DFT-HSE06 run on Al2CrTa3C2 (P3m1), neutral Cr vacancy, 32-atom simulation cell finished: density of states within about 0.4 eV of the Fermi energy = 0.252 states/eV per atom
DFT (LDA) run on AlIn2N2As (Imm2), neutral N antisite on the As site, relative to the pure elements, supercell of 30 atoms (remark: doubtful: it includes the strain energy of another functional's geometry) finished: E_form = -0.33 eV